compound; space group; system; functional; remark; result
Al4N2PAs; Cm; constrained to the Ga4N2PAs lattice; DFT (r2SCAN); -; density of states within about 0.2 eV of the Fermi level 0.063 states/eV per atom
CaNb2S6; C2/m; under uniaxial strain of -1% in the [100] direction; PET-OMat-S (machine-learned potential); -; volume 24.9 Å³ per atom
C14H8Se2; P21/c; +2% biaxial strain in the (100) plane, other dimensions held; TASK; -; theoretical band gap 2.88 eV
Au2Al2S3Te; C2; -; DFT (PBEsol); doubtful: two programs disagree under PBEsol; mean electron mass 0.29 electron masses